Calculated properties

crystal	symmetry	theory	formation energy [eV per atom]
tetragonal dysprosium copper silicide (DyCu2Si2)	I4/mmm	DFT (r2SCAN)	-0.64
Ni5Ag7Zn2Al2Ge2	P4/mmm	DFT (r2SCAN)	-0.19
chalcopyrite MnGeAs2	-	r2SCAN+rVV10	-0.17
rhombohedral rhenium copper arsenide (Re3Cu3As4)	R-3	DFT (r2SCAN)	0.03
monoclinic titanium tantalum oxide (Ti2Ta2O9)	C2/m	DFT (r2SCAN)	-3.17
LaBiO2Se	Cmcm	DFT (r2SCAN)	-2.24
Ga3W2Mo2Se11	C2	r2SCAN+rVV10	-0.67
rhombohedral KCuSb2Te4	R3m	r2SCANh	-0.33
IrAl4	Cmmm	DFT (r2SCAN)	-0.53
orthorhombic LiAlSiS4	C222_1	r2SCAN+rVV10	-1.11
monoclinic Al2GeO5	C2/c	DFT (r2SCAN)	-2.73
Ba2Pd2Au	Cmce	DFT (PBEsol)	-0.61